Lu2LaCs3S6 (C2/m, #12) by PBEsol → shear modulus (Hill average) 25.94 GPa, Young's modulus (Hill average) 65.23 GPa, highest zone-centre vibration of the computed cell 265.5 cm⁻¹, energy of mixing from CsLuS2 and CsLaS2 in the R-3m structure 10.55 meV/atom, Poisson's ratio (Hill average) 0.257, longitudinal speed of sound in a polycrystal 3.876 km/s